Simulation summary

r2SCAN+U predicts that MgNiCl4 [R-3m] has a calculated direct gap E<sub>g</sub>^dir of 3.78 eV.

DFT (PBE) gives perovskite samarium nickelate [Pnma] a shear modulus of 67 GPa and an elastic modulus of 178 GPa.

PBEsol+DMFT at 600 K with a fixed double counting, paramagnetic predicts that FeCrScSi<sub>2</sub> [P4<sub>2</sub>/mmc] has a calculated paramagnetic-phase band gap from dynamical mean-field theory of 0.0 eV, a DMFT instantaneous local magnetic moment of 2.61 μB and a DMFT local moment m<sub>loc</sub> on long timescales of 1.8 μB.

r2SCAN meta-GGA gives NiAs-type molybdenum mononitride [P6<sub>3</sub>/mmc] a formation enthalpy of -0.5 eV/atom. In experiments on MoN (phase not stated), the formation enthalpy is -70 kJ/mol, or -0.363 eV/atom.

PBEsol+DMFT at 600 K with a fixed double counting gives CoRh2Zn [Fm-3m] (double counting: fixed, kelvin: 600) a proportion of states on the magnetic ions at the poorer edge of the DMFT band gap, defined as 0 if the gap is absent or set by a broad band of 0.0 % and a site-averaged persistent magnetic moment μ_Co in DMFT of 1.9 μB.

DFT (PBE) gives half-Heusler IrZrAs a mass density of 10.21 g/cm^3, an energy above the convex hull of competing phases of -13 meV per atom and a cohesive energy E<sub>c</sub> of 6.42 eV/atom.

BEEF-vdW against the same structure gives SrCdO2 [Cmmm] (compare: structure) a BEEF-vdW energy relative to the lower-energy structure reported in its trial of 12 meV per atom.

r2SCAN+rVV10 predicts that AlKTe<sub>2</sub> [C2/c] has a formation enthalpy of -0.9 eV/atom.

r2SCAN meta-GGA gives AuKS<sub>2</sub> [C2/m] a K<sub>0</sub> of 30 GPa.

r2SCAN+D4 gives Bi<sub>2</sub>O<sub>3</sub> (bismuth oxide) [C2] a formation enthalpy of -1.3 eV/atom. Experimentally, Bi2O3 (P21/c) has a formation enthalpy of -577 kJ/mol (298 K).

HSE06 hybrid DFT predicts that Zr<sub>3</sub>N<sub>3</sub>ICl<sub>3</sub> [P-1] has a calculated direct gap E<sub>g</sub>^dir of 1.81 eV.

r2SCAN meta-GGA predicts that α-Li2IrO3 [C2/m] has a mean atomic volume of 9 Å3/atom.

HSE06 hybrid DFT predicts that BiLi<sub>3</sub>S<sub>3</sub> [R-3] has a calculated band-gap energy of 3.2 eV.

r2SCAN meta-GGA predicts that Pd<sub>2</sub>GdSi [Pnma] has a shear modulus of 46.8 GPa and an elastic modulus of 125 GPa.

r2SCAN meta-GGA gives orthorhombic cesium lead bromide a formation enthalpy of -1.5 eV/atom.

r2SCAN meta-GGA gives NaSnF<sub>3</sub> (sodium trifluorostannate) [P6<sub>3</sub>mc] a shear modulus of 14 GPa and an elastic modulus of 34 GPa.

r2SCAN+U predicts that VCoO<sub>3</sub> [Cc] has a formation enthalpy of -2.0 eV/atom.

r2SCAN+U gives TcFe<sub>2</sub>MnO<sub>6</sub> [R32] a largest atomic magnetic moment of 4.05 μB, a spontaneous magnetization of 0.00 T and a magnetic energy difference ΔE = E<sub>other</sub> − E<sub>FM</sub> (lowest-energy other order) of -144 meV per magnetic atom.

r2SCAN+rVV10 predicts that Au<sub>3</sub>Cs<sub>3</sub>P<sub>2</sub> [Cmcm] has a calculated band-gap energy of 1.3 eV.

r2SCAN meta-GGA gives WTa<sub>2</sub> [I4/mmm] a mean atomic volume of 17 Å3/atom.

r2SCAN+rVV10 predicts that Rb<sub>2</sub>Te (rubidium telluride) [P6<sub>2</sub>22] has a mean atomic volume of 41 Å3/atom.

r2SCAN meta-GGA gives antifluorite copper(I) sulfide (spin-restricted) a mass density of 6.26 g/cm^3, a cohesive energy E<sub>c</sub> of 3.71 eV/atom and a density of states at the Fermi level of 0.01 per eV per atom. Experimentally, Cu2S (phase not stated) has a cohesive energy of 3.55 eV per atom (heats of formation). Experimentally, Cu2S (β, cubic CaF2 type, Fm-3m) has a density of 5.6 g/cm³.

r2SCAN+U predicts that TiF<sub>2</sub> (titanium difluoride) [P4<sub>2</sub>/mnm] has a mass density of 3.56 g/cm^3. In experiments on TiF2 (phase not stated), the density is 3.79 g/cm³ (powder, 298 K).

r2SCAN meta-GGA predicts that TaCu<sub>2</sub>RbSe<sub>4</sub> [Ama2] has a calculated direct gap E<sub>g</sub>^dir of 1.98 eV.